Computed values

r2SCAN meta-GGA gives Nb4W5Co (P4/mmm) a reflectance at 589 nm of 61.16 %, a refractive index at 589 nm of 2.946, an extinction coefficient at 589 nm of 3.844, a refractive index at 193 nm of 1.209 and an extinction coefficient at 193 nm of 3.212.
DFT (PBEsol) gives Li10Zn4O9 (P42/nmc) (+1% biaxial strain in the (001) plane) a hole mass (harmonic mean over directions) of 1.714 m_e, an energy relative to the unstrained cell of 1.090 meV/atom and a mean in-plane stress, positive in tension of 1.839 GPa.